Simulation summary

We ran r²SCAN+rVV10 on a Si dangling bond (backed by three Si) near the interface of HfSiO4 on Si(001) (0.5 Å into the Si from interface 2, the lower (001) face of Si against HfSiO4, total charge 0, reaction: Si• + HCl → Si-Cl + H) (remark: one path at one site in one model; the released atom ends up bonded, not free; not checked against measurements) and found that its ΔEIS vs. DB⁰ + HCl(g) is -0.09 eV and its energy of the final state with respect to the neutral dangling bond plus free HCl is -1.39 eV.